DFT results

| Formula | Symmetry | System | Theory | Remark | Result |
|---|---|---|---|---|---|
| Ni2Ti | #227 | - | DFT (PBEsol) | - | cell volume per atom 12.1 Å3/atom |
| Al2CuPt3 | #156 | ε_biax = +3.6% in the (0001) plane, all other strains zero | PET-MAD-S 1.6 (machine-learned potential) | without LO-TO splitting | top zone-centre optical mode 366 cm⁻¹ |
| GdCu2In | Fm-3m | - | hybrid DFT (HSE06) | - | computed electronic band gap 0.00 eV |
| ScK2O6Cl | #225 | - | hybrid DFT (HSE06) | - | computed smallest direct gap 2.514 eV |
| CaGe2Zn2 | #139 | - | HSE12 | - | electronic DOS in a window of about ±0.2 eV centered on the Fermi energy 0.139 states/eV per atom |
| ellisite (Tl3AsS3) | - | constrained to the Tl3SbS3 lattice | hybrid DFT (HSE06) | - | computed electronic band gap 1.93 eV |
| Sr2OsO6 | P-3 | - | DFT (r2SCAN) | doubtful: two programs disagree under PBEsol | computed smallest direct gap 1.342 eV |
| TaCrIr10 | C2/m | - | DFT (PBEsol) | - | speed of sound (longitudinal, polycrystalline) 5.585 km/s; S-wave velocity of the polycrystalline material 3.267 km/s; θD from elastic constants 446.8 K |
| PtPdLu2P2 | #8 | - | SevenNet-0 (machine-learned potential) | - | max. Γ phonon freq. (computed cell) 328.6 cm⁻¹; alloy formation enthalpy from the P-6m2 parent compounds LuPtP and LuPdP -4.451 meV per atom |
| PdRuLa2 | #38 | - | OFR2 | - | electronic DOS in a window of about ±0.2 eV centered on the Fermi energy 0.483 states/eV per atom; average electron speed at the Fermi level 3.749 10⁵ m/s |
| Al2In4AsPSb4 | #5 | - | WC | doubtful: the gap is so narrow that the bands may be crossed or inverted | computed electronic band gap 0.03 eV |
| Sn2ZrTiP2 | #99 | - | DFT (PBEsol) | - | cell volume per atom 19.3 Å3/atom |
| AuPdCuZr | #47 | - | MACE-MPA-0 (machine-learned potential) | doubtful: it relaxed to a cell whose proportions differ from the given one's by over 8% | lowest q = 0 optical phonon frequency ν_opt (minus sign if imaginary) 62.92 cm⁻¹ |
| CuF3 | P6322 | -3% biaxial strain in the (10-10) plane, other dimensions held | PET-MAD-S 1.6 (machine-learned potential) | - | lowest q = 0 optical phonon frequency ν_opt (minus sign if imaginary) 175.5 cm⁻¹ |
| lanthanum copper oxysulfide (LaCuOS) | #129 | - | DFT (r2SCAN) | without LO-TO splitting | top zone-centre optical mode 469 cm⁻¹ |
| Mg2Ca4Te5S | #12 | - | EV93 | - | mean high-frequency relative permittivity 6.529; mean long-wavelength refractive index 2.555 |